[ωB97X-D3(BJ)] gaseous WCl(OH), name: chloro(hydroxo)tungsten (remark: a ground state's spin is unsure): Hirshfeld charge on the W atom = 0.21 e, Hirshfeld charge on the Cl atom = -0.14 e, Hirshfeld charge on the hydroxo ligand = -0.06 e, Hirshfeld spin population on the W atom = 2.02, Hirshfeld spin population on the Cl atom = 0.00, Hirshfeld spin population on the hydroxo ligand = -0.01
[r2SCAN meta-GGA] amorphous 1:3:2 indium-gallium-zinc oxide, Ga atom (bonded to 4 O; 2.98 Å from the defect) at interstitial H (charge -1; as H on metal; nearest metals Zn at 1.7 Å, Zn at 1.7 Å, Ga at 2.8 Å, Ga at 3.0 Å and Ga at 3.4 Å) (remark: such values missed their lab check; a learned potential made the glass; usually not the lowest form at this charge; the sign means little, as η is near 1): quadrupole coupling C_Q of ⁷¹Ga = 9.5 MHz, field-gradient asymmetry η = 0.92
[r2SCAN meta-GGA] N at the Mo Σ3 (112) symmetric tilt GB with [1-10] tilt axis (bcc), area per solute atom of 0.73 nm² (remark: not checked against measurements): free-surface segregation energy from an interstitial site in bulk Mo (negative if bound) (solute at its most stable site on either fracture surface) = -2.08 eV
[transition-state theory on HSE06-D3(BJ)//r²SCAN+rVV10] amorphous Al2O3 with 7.2 OH/nm², reaction O-H* + SiMe3(OMe) → O-SiMe3* + MeOH (SiMe3(OMe) = methoxytrimethylsilane), 1.11 nm² surface unit cell, gas-phase pressure of 10 Pa (remark: r2SCAN+rVV10 missed its lab check on sticking probabilities; crowded by its periodic images; one patch of a glass that a learned potential made; the slab has a lower form): Arrhenius activation energy of the reaction from the adsorbed state (250 °C) = 1.27 eV, log10 of the rate constant of the reaction from the adsorbed state in s⁻¹ (250 °C) = 0.5, log10 of the reverse rate constant in s⁻¹ (250 °C) = 6.5, log10 of the reaction probability per collision (250 °C) = -8.5
[r2SCAN meta-GGA] monoclinic Ga2O3, Si_Ga–O_i center, charge state -1, at the Ga site coordinated by 4 O at 1.84–1.87 Å (remark: such values missed their lab check, which had only other elements): initial-state Ga 2p binding-energy shift from the perfect crystal (one atom 4.7 Å from the defect's centre) = -0.76 eV
[RPA+rSE@PBEsol//r²SCAN+rVV10] MoO2Cl2 adsorbed on bare Ge(100), with buckled dimers (p(2×2)), coverage 0.78 per nm², intact (remark: not checked against measurements): adsorption energy (negative if bound) = -1.59 eV
[BEEF-vdW on rev-vdW-DF2 geometries] unmodified copper (111), ordered monolayer of the phosphonic acid C8H19O3P (R-PO(OH)2 → RPO3* + H2, R = octyl), 5.21 molecules/nm², 2 per cell (remark: not checked against measurements): work function of the uncoated surface = 4.99 eV
[PBE0-D3(BJ)//ωB97X-D3(BJ)] the gas-phase dissociative electron attachment e⁻ + MoF5Cl → MoF4Cl⁻ + F (remark: not checked against measurements): thermochemical threshold energy at 0 K = -0.20 eV
[r²SCAN+rVV10//rev-vdW-DF2] MnP-type WP (#62) (remark: not checked against measurements): formation energy (from solid W and black phosphorus) = -0.41 eV per atom
[r²SCAN+rVV10] atomic Cl adsorbate on Si(111) capped with one F per top Si atom, θ = 0.87 nm⁻² (remark: an idealized termination; a bond of the surface opens): deformation energy of the surface = 2.33 eV, interaction energy of the deformed adsorbate and surface = -4.06 eV, nonlocal dispersion term of the adsorption energy = -0.16 eV, zero-point energy change on adsorption = 0.04 eV, highest harmonic wavenumber of the adsorbate = 545 cm-1
[harmonic transition-state theory on RPBE//rev-vdW-DF2] fragmentation of adsorbed Al(C2H5)2(CH3O) into Al(C2H5)(CH3O) and C2H5 adspecies on Al-terminated Al3Ta(110) (remark: an earlier saddle may be higher; no saddle, and the path may rise further): log10 of the forward rate constant in s⁻¹ (200 °C) = 13.0, log10 of the forward rate constant in s⁻¹ (300 °C) = 13.1, log10 of the forward rate constant in s⁻¹ (400 °C) = 13.1, log10 of the backward rate constant in s⁻¹ (300 °C, per site at unit coverages) = 11.2, log10 of the reaction probability per collision from the gas (300 °C) = -0.1
[DFT (PBEsol)] W (#229), H atoms randomly occupying interstitial sites, 6.0 defects per 100 lattice sites: root-mean-square displacement of the atoms from their lattice sites = 0.04 Å, largest principal strain against the perfect crystal at equal volume (in any cell, uncertain by up to 2 points) = 0.1 %, mean number of W neighbors of an interstitial = 4
[r²SCAN on HSE06 geometries] monoclinic ZrO2 (P21/c), vacancy of O next to a vacancy of Zr, charge -3, spin 1/2, on the O site with 3 Zr at a mean 2.09 Å, about C1 symmetry, nucleus: Zr with 6 O at 2.05 to 2.27 Å, 3.43 Å from the atom with the most spin (remark: hardly checked against measurements for such a metal; much of the isotropic part may be the PAW potential's error; the isotropic part is numerically unsure by about 3 MHz; the orbital term is left out, and may be large; the isotropic part lacks core polarization; in a test radical the isotropic part was over 25% off the all-electron value): isotropic ⁹¹Zr hyperfine coupling a = -58.0 MHz
[PBE0-D3(BJ)] gas-phase reaction AlMe2(iBu) → AlMe2 + iBu (remark: not checked against measurements): bond dissociation enthalpy at 298 K = 312.0 kJ/mol, reaction entropy at 298 K and 1 bar = 177 J/(mol K)
[rev-vdW-DF2] OH-terminated α-cristobalite SiO2(101) with 4.9 single Si-OH groups per nm², band of the Si-O stretch of OH bonded to Si (the lower in wavenumber of 2 such; one mode per cell) at the reacting site after the step O-SiH3* + H2O → O-SiH2(OH)* + H2 (earlier: SiH3(NiPr2) binds at O-H and loses NiPr2 as HNiPr2), simulation cell of 1.6 nm² (remark: such values missed their lab check in r2SCAN+rVV10; the product may have lower forms): harmonic wavenumber = 835 cm-1
[r²SCAN + Boltzmann transport] NiSi(010) substrate with the MnP-type structure and a thin melt-quenched TiN coating, layer coverage 44 nm⁻², mean over 2 configurations, surface supercell area 114 Å² (remark: this method missed its lab check on pure metals; a learned potential made the layer; so thin a layer can crystallize, which makes the result depend on the cell; a lower electronic state was found but not used): diffuseness 1 - p of electron scattering (share of drift momentum lost, 0 if specular) = 0.907, added resistivity times thickness per surface of a thick film (averaged over current directions) = 19.67 μΩ cm nm, added resistivity times thickness per surface of a thick film (current along [100]) = 15.40 μΩ cm nm, added resistivity times thickness per surface of a thick film (current along [001]) = 23.93 μΩ cm nm
[r²SCAN+rVV10] otherwise clean GaN(10-10), with one Al atom in the nearest like top site that isn't bonded to the site, reaction H* + H* → H2(g) (recombinative desorption) at two bonded surface atoms (Ga-H and N-H), surface supercell of 1.32 nm²: zero-point correction to the activation barrier = -0.15 eV, zero-point correction to the reaction energy (to the separated products) = -0.24 eV
[r2SCAN meta-GGA] interstitially incorporated K in amorphous GeO2, q = +1, mean over supercells (remark: a learned potential made the glass): Bader charge of K (at the transition state of migration) = 0.90 e, net spin moment (at the transition state of migration) = 0 μB, distance from K to its nearest atom (at the transition state of migration) = 2.59 Å, strain energy of the glass (at the transition state of migration) = 0.54 eV
[r²SCAN+rVV10] rutile-structured TiO2 with La-for-Ti and F-for-O substitutions (1 and 1, respectively, per 8-f.u. supercell), energetically most favorable arrangement found, stress-free (P1), referred to the ideal rutile cell with a ≤ b (remark: not checked against measurements; the rutile cell is partly reconstructed; undoped rutile TiO2 comes out much too soft; includes local shifts around the defects): mean polar displacement of Ti along a = 0.037 Å, mean polar displacement of Ti along b = 0.036 Å, mean polar displacement of Ti along c = 0.001 Å
[DFT-LDA] anatase TiO2 with 1 Y for Ti and 1 F for O in 8 formula units, lowest arrangement found, stress-free, space group Cm, the ideal anatase cell's axes a ≤ b (remark: the same calculation in r2SCAN+rVV10 missed its lab check; functionals give different space groups; the cell is polar, so this may be a frozen ferroelectric's response): soft-mode frequency along a = 269 cm-1, soft-mode frequency along b = 51 cm-1, soft-mode frequency along c = 356 cm-1, soft-mode share of the ionic permittivity along a = 0.38, soft-mode share of the ionic permittivity along b = 0.21, soft-mode share of the ionic permittivity along c = 0.23
[B2GP-PLYP-D3(BJ)//ωB97X-D3(BJ)] electron-attachment-induced cleavage of vapor-phase C2H5Br into neutral CH2BrCH2 and the atomic hydrogen anion, parent molecule: bromoethane (remark: not checked against measurements): thermochemical threshold energy at 0 K = 3.62 eV
[ωB97M(2)//PBE0-D3(BJ)] gas-phase reaction V(NtBu)(OiPr)3 → V(NtBu)(OiPr)2 + OiPr (remark: not checked against measurements): bond dissociation enthalpy at 298 K = 392.1 kJ/mol
[B2GP-PLYP-D3(BJ)//ωB97X-D3(BJ)] gas-phase dissociative electron attachment e⁻ + tBu-dad → (CH3)3CNCHCNC(CH3)3 + H⁻, parent molecule: 1,4-di-tert-butyl-1,4-diazabutadiene (remark: not checked against measurements): thermochemical threshold energy at 0 K = 3.47 eV
[HSE06 (partly with r²SCAN force constants) + T-matrix and Boltzmann transport] 4H-SiC (#186), O_C, 4H polytype, C(h) site, q = +2, no phonon-carrier scattering, defect concentration 1×10²⁰ cm⁻³, directionally averaged (remark: the same calculation in r2SCAN missed its lab check on dopants that give free carriers; the defect's scattering is probably a little low): reduction of the lattice thermal conductivity at 300 K = 45 %, added thermal resistivity at 300 K = 1.7 m K/kW